[r2SCAN meta-GGA] NbTi2C2N (P-3m1): density = 6.08 g/cm³, energy above competing phases = 10 meV/atom, cohesive energy = 7.17 eV/atom, states at Fermi level = 0.32 per eV per atom
[an optimally tuned hybrid (PBE-based, with a spin-orbit correction)] TcVN4H4 (Pmma): theoretical excess of the least direct gap over the band gap, by the optimally tuned hybrid = 0.33 eV